Fe2Co2BC in Pm, +1.5% uniaxial strain along [100] / PBEsol / longest C bond length in the first coordination shell 1.918 Å / average lateral strain -0.638 %
Ge5SnSiC5 in Pm, under uniaxial strain of -0.5% in the [010] direction / PBEsol / longest C bond length in the first coordination shell 2.097 Å / average lateral strain 0.071 %
Si5C7 in Amm2, at a pressure of 1 GPa / r2SCAN+rVV10 / longest C bond length in the first coordination shell 1.734 Å / change in cell volume -3.399 %
Ta3CN2 in Imm2, under biaxial strain of +1% in the (001) plane / PBEsol / longest C bond length in the first coordination shell 2.179 Å / lattice strain Δd/d_0 of the (001) planes -0.688 %
CSi7 in Amm2, +1% uniaxial strain along [010] / PBEsol / longest C bond length in the first coordination shell 2.112 Å / average lateral strain -0.276 %